{"formula": "FeCo3", "sg": "Pmm2", "case": "+0.5% biaxial strain in the (001) plane", "xc": "DFT-PBEsol", "N(E) within ~0.2 eV of E_F [states/eV per atom]": 1.149, "average electron speed at the Fermi level [10⁵ m/s]": 2.171, "DOS spin polarization near E_F [%]": -47.87, "largest atomic spin magnetic moment [μB]": 2.352, "strain-induced change in total energy [meV/atom]": 0.386, "half-trace of the in-plane stress tensor (compression negative) [GPa]": 1.578}
{"formula": "Na6FeO4", "sg": "P63mc", "xc": "PBE+U", "formation energy from the elements [eV per atom]": -1.44}